DFT results

At the DFT-r2SCAN level, Hf5Al2C3 (R-3m) shows a mean atomic volume of 15.8 Å³/atom. At the DFT-r2SCAN level, Li2(BF4)F (I41/amd) shows a mean atomic volume of 9.9 Å³/atom.